Simulation summary

(0001)-oriented beta-Si3N4 with surface concentrations of 6.0 NH2/nm2 and 6.0 NH/nm2, reaction N-H* + YCp3 → N-Y(C5H5)2* + CpH (first ligand exchange), computational cell spanning 1.50 nm^2 by RPBE//r²SCAN+rVV10 (remark: not checked against measurements) => adsorption energy prior to reaction (negative values indicate binding) 0.84 eV, overall reaction energy ΔE (isolated reactants → isolated products) 1.18 eV, energy of reaction ΔEr at the most favourable site studied (reactants and products both separated) 1.07 eV, energy of reaction with all products still adsorbed, relative to the isolated reactants 1.60 eV, desorption energy E_des of the gaseous product -0.42 eV
α-cristobalite SiO2(101) with 4.9 Cl per nm², etch step (*O)3SiCl + H2O(g) → (*O)2SiCl(OH) + *OH (H2O breaking the Si-O back bond), 1.63 nm² cell by RPBE//r²SCAN+rVV10 (remark: not checked against measurements) => pre-reaction adsorption energy (negative = favorable) 0.20 eV, ΔE (separated reactants → product) 0.43 eV
2×1-reconstructed silicon (100) surface with each dimer capped by one NH2 and one H, every NH2 at the same end along the row, reaction N-H* + Sn(NMe2)4 → N-Sn(NMe2)3* + HNMe2 (first ligand exchange), computational cell spanning 1.18 nm^2 by r²SCAN+rVV10 (remark: not checked against measurements) => adsorption energy prior to reaction (negative values indicate binding) -0.88 eV, overall reaction energy ΔE (isolated reactants → isolated products) -0.56 eV, energy of reaction ΔEr at the most favourable site studied (reactants and products both separated) -0.72 eV, energy of reaction with all products still adsorbed, relative to the isolated reactants -0.88 eV, desorption energy E_des of the gaseous product 0.32 eV
Ge(110) surface with each topmost Ge atom bonded to one H atom, etch step (*Ge)(*GeH)GeF2 + H2O(g) → (*Ge)GeF2(OH) + *GeH2 (H2O breaking the Ge-Ge chain bond; once the site has reacted with 1 HF), lateral cell size: 1.36 nm² by HSE06-D3(BJ)//r²SCAN+rVV10 with a ωB97M-V cluster correction (remark: not checked against measurements) => pre-reaction adsorption energy (negative = favorable) -0.30 eV, ΔE (separated reactants → product) 0.34 eV
fluorinated α-Al2O3(0001) with 10.2×10¹⁴ F/cm², ligand transfer F* + AlH(CH3)2 → H* + AlF(CH3)2, which hands H to a top Al atom (originally bonded to 2 O and 2 F), in-plane supercell area: 1.37 nm2 by ωB97M-V//r²SCAN+rVV10 (remark: not checked against measurements; the starting site has a lower form) => pre-reaction adsorption energy, negative for a bound state -1.77 eV, overall reaction energy, separated reactants to separated products -0.26 eV, energy of the adsorbed products relative to the separated reactants, before desorption -2.18 eV, desorption energy (E_des) of the gas-phase product 1.92 eV
bare GaAs(110) surface, reaction PH2C(CH3)3(g) → PHC(CH3)3* + H* (dissociative adsorption; PHC(CH3)3 goes to the Ga atom and H to the As atom) at two bonded surface atoms (bare Ga and bare As), 1.35 nm² simulation cell by ωB97M-V//r²SCAN+rVV10 (remark: not checked against measurements) => adsorption energy prior to reaction, negative for binding -1.21 eV, reaction energy ΔE, separated reactants → product -0.65 eV